Calculated properties

Crystal	Symmetry	Case	Functional	Remark	E_vac − E_VBM [eV]	experiment
Zn₂SeTe(112̄0) slab	P3m1	6.3 Å thick	DFT-r2SCAN	-	5.9	-
In₃GaSe₄	-	sheet	PBE0@PBE	-	6.8	-
Cu2InAlO4	C2/m	(010) surface, 6.1 Å film	RPBE	-	4.4	-
AlYO₃(112̄0) slab	P3m1	8.3 Å thick	DFT-PBEsol	-	4.7	-
Ga₂TeS	R3m	sheet, 1 ML	SCAN	doubtful	5.7	-
B1 LiCl(110) slab	-	14.3 Å thick	PBE+D3(BJ)	-	6.7	-
columbite TiO₂(010) slab	-	5.5 Å thick	DFT-PBE	-	7.3	TiO2 (phase not stated): ionisation energy 7.3 eV
BaSiN₂(001) slab	Cmce	7.6 Å thick	DFT-PBEsol	-	3.2	-
geikielite (MgTiO₃)	R3̄	(0001) surface, 4.6 Å thick	DFT (LDA)	-	5.2	-
GeSiO₄(010) slab	Cmmm	12.4 Å thick	DFT-HSE06	-	9.0	-
4H-SiC(101̄0) slab	-	8.0 Å layer with hydrogen surface passivation	HSE06@PBE	-	5.6	-
2H-AlP(101̄0) slab	-	16.7 Å thick	PBE+D3	-	5.7	-
rhombohedral CrCl₃	R3̄	sheet, number of layers: 2	DFT-HSE06	-	8.3	-
InGa₂Al₂As₅(112̄0) slab	R3m	8.1 Å thick	DFT (LDA)	-	5.2	-
ZnSeO₄(001) slab	P2/c	7.2 Å thick	DFT-PBE	doubtful: the cells may differ in a second way, such as a distortion that only some of them made, so their differences needn't come from the stated change	8.1	-
InSb(110) slab	-	11.7 Å thick	DFT-PBEsol	-	4.5	ionisation energy 4.77 eV (single crystal, (110) face, photoelectric threshold)